Simulation summary

1. surface-fluorinated monoclinic HfO2(001) bearing 7.6 bridging fluorine atoms per square nanometer, surface Hf atom (bonded to 5 O and F, and to 2 F of the adsorbate; 1.4 Å below the adsorbate-free surface's top heavy atom) beside reacted F2 (split into 2 × F (on Hf)), surface coverage 0.95 nm⁻²: r2SCAN ΔSCF on r2SCAN+rVV10 geometries (remark: its lab check passed, but had no case like this; one of several forms of this termination; the surface is metastable, as it has a lower form; its calibration, in a metal, may not carry over; other products may be lower; less sure for a transition metal in a compound) Hf 4f7/2 core-level binding energy (CLBE, from the surface's pre-adsorption vacuum level, aligned to one measured peak) 22.75 eV
2. amorphous Al2O3 with 7.2 OH per nm², Hf atom (in C16H41HfN4; bonded to 4 N, and to O of the surface) of reacted Hf(NEt2)4 (turned into C16H41HfN4 (with H from the slab, on O)), coverage 0.45 per nm²: HSE06 ΔSCF on r2SCAN+rVV10 geometries (remark: its lab check passed, but had no case like this; one small patch, and a learned potential made the glass; the surface is metastable, as it has a lower form; its calibration, in a metal, may not carry over; other products may be lower; less sure for a transition metal in a compound) Hf 4f7/2 core-level binding energy (CLBE, from the surface's pre-adsorption vacuum level, aligned to one measured peak) 20.03 eV
3. am-SiO2 with a surface F concentration of 4.1 at./nm², Hf atom (bonded to 4 N, and to O of the surface) of intact adsorbed Hf(NEt2)4, surface coverage 0.69 nm⁻²: HSE06 ΔSCF on r2SCAN+rVV10 geometries (remark: its lab check passed, but had no case like this; one small patch, and a learned potential made the glass; the surface is metastable, as it has a lower form; its calibration, in a metal, may not carry over; less sure for a transition metal in a compound) Hf 4f7/2 core-level binding energy (CLBE, from the surface's pre-adsorption vacuum level, aligned to one measured peak) 21.19 eV
4. bare Ge(100), with buckled dimers (p(2×2)), Hf atom (bonded to 4 N, and to 2 Ge of the surface) of intact adsorbed Hf(NMe2)4, coverage 0.78 per nm²: r2SCAN ΔSCF on r2SCAN+rVV10 geometries (remark: its lab check passed, but had no case like this; its calibration, in a metal, may not carry over; less sure, as electrons probably drifted into a level that the hole pulls down; less sure for a transition metal in a compound) Hf 4f7/2 core-level binding energy (CLBE, from the surface's pre-adsorption vacuum level, aligned to one measured peak) 21.04 eV
5. GaN(10-10) with one OH on each surface Ga atom and one H on each surface N atom, Hf atom (in C8H25HfN4; bonded to 4 N, and to 2 O of the surface) of reacted Hf(NMe2)4 (split into C6H18HfN3 (on O) and C2H7N (with H from the slab, with no bond to the surface)), surface coverage 1.01 nm⁻²: r2SCAN ΔSCF on r2SCAN+rVV10 geometries (remark: its lab check passed, but had no case like this; its calibration, in a metal, may not carry over; other products may be lower; less sure for a transition metal in a compound) Hf 4f7/2 core-level binding energy (CLBE, from the surface's pre-adsorption vacuum level, aligned to one measured peak) 19.75 eV
6. hydroxylated wurtzite ZnO(0001) surface with 5.6 OH per nm² in bridge sites, Hf atom (bonded to 4 Cl, and to O of the surface) of intact adsorbed HfCl4, surface coverage 0.92 nm⁻²: r2SCAN ΔSCF on r2SCAN+rVV10 geometries (remark: its lab check passed, but had no case like this; the slab has an unscreened polarization field; the slab's own field lowers the top's lines by roughly 0.2 eV against the substrate's; its calibration, in a metal, may not carry over; a bond of the surface opens; less sure, as electrons probably drifted into a level that the hole pulls down; less sure for a transition metal in a compound) Hf 4f7/2 core-level binding energy (CLBE, from the surface's pre-adsorption vacuum level, aligned to one measured peak) 20.20 eV
7. adsorbate-free Ru(0001), Hf atom (bonded to H, 6 C and 2 Cl, and to 3 Ru of the surface) of intact adsorbed HfCp2Cl2, surface coverage 0.99 nm⁻²: PBEsol ΔSCF on r2SCAN+rVV10 geometries (remark: its lab check passed, but had no case like this; partly dissociated, with a bond stretched by over 18%; its calibration, in a metal, may not carry over; less sure for a transition metal in a compound) Hf 4f7/2 BE (vs. EF, one-point calibration to experiment) 15.32 eV
8. amorphous Ta2O5 with 4.7 OH per nm², Hf atom (in C6H16HfN2; bonded to 2 N, and to 3 O of the surface) of the adsorbed product of the step O-H* + O-Hf(NEtMe)3* → (O)2Hf(NEtMe)2* + HNEtMe (earlier: Hf(NEtMe)4 binds at O-H and loses NEtMe as HNEtMe), coverage 0.79 per nm²: r2SCAN ΔSCF on r2SCAN+rVV10 geometries (remark: its lab check passed, but had no case like this; one small patch, and a learned potential made the glass; the surface is metastable, as it has a lower form; its calibration, in a metal, may not carry over; the product may have lower forms; less sure for a transition metal in a compound) Hf 4f7/2 core-level binding energy (CLBE, from the surface's pre-adsorption vacuum level, aligned to one measured peak) 20.41 eV
9. hydroxylated (111)-oriented MgO slab with 13.1 bridged OH groups per nm², Hf atom (bonded to 4 N, and to O of the surface) of intact adsorbed Hf(NMe2)4, surface coverage 1.09 nm⁻²: r2SCAN ΔSCF on r2SCAN+rVV10 geometries (remark: its lab check passed, but had no case like this; its calibration, in a metal, may not carry over; less sure for a transition metal in a compound) Hf 4f7/2 core-level binding energy (CLBE, from the surface's pre-adsorption vacuum level, aligned to one measured peak) 18.77 eV